With r2SCAN+rVV10, we obtain for monoclinic Th2CBr3 (C2/m, No. 12) an average net Bader charge per Th atom of 2.07 e, an average net Bader charge per C atom of -2.00 e and an average net Bader charge per Br atom of -0.71 e. With r2SCAN+rVV10, we obtain for triclinic C16H28CoN10O10 (P-1, No. 2) a nearest-neighbour O–H distance of 0.97 Å, a nearest-neighbour C–H distance of 1.08 Å, a nearest-neighbour C–O distance of 1.25 Å, a distance between nearest nitrogen atoms of 1.31 Å, a nearest-neighbour C–N distance of 1.32 Å and a nearest-neighbour Co–O distance of 2.07 Å. With r²SCAN, we obtain for monoclinic Pt2La5 (C2/c, No. 15) a density of states at the Fermi energy of 1.09 per eV per atom. With r²SCAN, we obtain for hexagonal Co6Ge2P (P-62m, No. 189) a real dielectric function ε1(633 nm) of -1.7 and an imaginary part of the relative permittivity at 633 nm of 25. With r²SCAN, we obtain for tetragonal PtPd2Ir (P4mm, No. 99) a product of resistivity and electron mean free path along the least favourable axis of 7.32 ×10⁻¹⁶ Ω m² and a transport spin polarization Pt of -9 %. With r²SCAN, we obtain for tetragonal Zn4Rh2Ni (I4/mmm, No. 139) a volume per atom of 14.1 Å^3/atom. With r²SCAN, we obtain for orthorhombic Ru2MgCa2 (Immm, No. 71) an imaginary part of the interband dielectric function at 3 eV of 15 and an imaginary part of the interband dielectric function at 5 eV of 4.2. With r²SCAN, we obtain for orthorhombic YSF (Pnma, No. 62) an EFG tensor eigenvalue Vzz for F of -1.94 ×10²¹ V/m² and a F quadrupolar asymmetry parameter ηQ of 0.25.